crystal & case & method & remark & per-cell infrared absorption intensity for light polarized normal to the surface [km/mol] \\
\hline
α-cristobalite SiO2(101) with 4.9 single silanols per nm² & band of the bend of OH bonded to Si (mixed with the Si-O stretch of OH bonded to Si; motion of the slab's own bonds; the higher in wavenumber of 2 such; 2 modes per cell) at the reacting site before the step O-SiMe3* + Sn(NMe2)4 → O-Sn(NMe2)3* + SiMe3(NMe2) (earlier: SiMe3(NMe2) binds at O-H and loses NMe2 as HNMe2), 1.6 nm² cell & rev-vdW-DF2 & not checked against measurements & 10 \\